Computed values

We ran PBEsol ΔSCF on r²SCAN+rVV10 geometries on a surface N atom (bonded to H and Si, and to O of the adsorbate; 0.1 Å below the adsorbate-free surface's top heavy atom) beside reacted O2 (split into O (on N) and O (on Si)) on a-Si3N4 whose surface holds 4.3 F and 4.3 NH per nm² (coverage 0.86 per nm²) (remark: its lab check passed, but had no case like this; one small patch, and a learned potential made the glass; the surface is metastable, as it has a lower form; other products may be lower) and found that its N 1s binding energy (referenced to the vacuum level of the adsorbate-free surface, calibrated to one measured line) is 405.13 eV and its binding energy offset of the nitrogen 1s photoemission peak from the substrate's own peak is 2.19 eV.
We ran PBEsol ΔSCF on r²SCAN+rVV10 geometries on an N atom (in C12H33HfN4; bonded to H, 2 C and Hf) of reacted Hf(NEtMe)4 (turned into C12H33HfN4 (with H from the slab, on Hf and O)) on (-111)-oriented monoclinic HfO2 with a hydroxylated surface holding 2.3 terminal OH, 2.3 bridged OH and 2.3 H2O per square nanometre (coverage 0.76 per nm²) (remark: its lab check passed, but had no case like this; other products may be lower) and found that its N 1s binding energy (referenced to the vacuum level of the adsorbate-free surface, calibrated to one measured line) is 404.62 eV.
When an N atom (in C2H6N; bonded to 2 C, and to 2 Cu of the surface) of reacted Sn(NMe2)4 (split into C6H18N3Sn (on Cu) and C2H6N (on Cu)) on adsorbate-free Cu(100) (coverage 0.99 per nm²) is calculated with PBEsol ΔSCF on r²SCAN+rVV10 geometries (remark: its lab check passed, but had no case like this; other products may be lower), the BE(N 1s) relative to the Fermi edge with single-line experimental calibration is 397.90 eV.
We ran PBEsol ΔSCF on r²SCAN+rVV10 geometries on an N atom (in a molecule with no bond to the surface; bonded to C and Mo; one of 2 alike) of intact adsorbed Mo(NtBu)2(NMe2)2 on (0001)-oriented α-Al2O3 with its surface hydroxylated to 15.3 bridging OH per nm² (coverage 0.73 per nm²) (remark: its lab check passed, but had no case like this) and found that its N 1s binding energy (referenced to the vacuum level of the adsorbate-free surface, calibrated to one measured line) is 401.63 eV.